Computed values

- Pb2HfTiO6 (space group P4/mmm, tetragonal): PBEsol reciprocal of the direction-averaged inverse hole effective mass 0.426 m_0